First-principles data

Crystal	Space group	Case	Functional	Formation energy [eV]
Sn3GeSi2	Cm	neutral Sn-on-Ge antisite, 36-atom cell, from the pure elements	DFT (r2SCAN)	0.07
HfZrCSb	No. 186	neutral carbon self-interstitial, vs. pure elements, 32 atoms/cell	PET-MAD-S 1.6 (machine-learned potential)	1.94